Computed values

Ti-substituted Pbca ZrO2 (antipolar orthorhombic), Ti/(all cations) = 12.5%, in-plane lattice fixed to the polar phase's (001) plane at +2% biaxial strain, most stable orientation of this phase, one Zr28Ti4O64 special quasirandom structure / HSE06 on r2SCAN+rVV10 geometries (remark: not checked against measurements) / film energy relative to the polar orthorhombic phase (Pca2_1) film: 31.4 meV per formula unit
(0001) surface of AlN, three quarters of its topmost aluminum atoms capped by NH2 and the remainder by NH3, following adsorption of 4.0 HF per square nanometer, reaction HF(g) → HF(surface, split or whole), 1.00 nm² slab cell / rev-vdW-DF2//r2SCAN+rVV10 (remark: not checked against measurements; the polar slab has an unscreened field) / mean differential reaction energy over the coverage step from 2.0 per nm² to this coverage: -1.65 eV
the gas-phase ligand exchange SnH2(CH3)2 + AlH3 → SnH3(CH3) + AlH2(CH3) / r2SCAN-D4//ωB97X-D3(BJ) (remark: not checked against measurements) / ΔH‡(298 K) relative to separated reactants on the singlet surface: 15.7 kJ/mol
amorphous In-Ga-Zn oxide (In:Ga:Zn = 1:1:4), Zn atom (bonded to 4 O; to 5 O without the defect; 3.72 Å from the defect) at interstitial H (charge +1; as a hydroxyl; nearest metals Zn at 2.4 Å, In at 2.5 Å, Zn at 2.5 Å, In at 2.6 Å and Zn at 2.7 Å) / r2SCAN meta-GGA (remark: not checked against measurements; a learned potential made the glass; includes a lasting rearrangement of the glass; without the cell's charged background, about 0.2 eV higher per unit of positive charge; with the core hole its sign may differ) / Zn 1s binding energy shift in the initial-state approximation, relative to the Zn mean in the pristine film: 0.31 eV / Zn 1s binding energy shift without final-state effects, relative to the same atom in the absence of the defect: 0.20 eV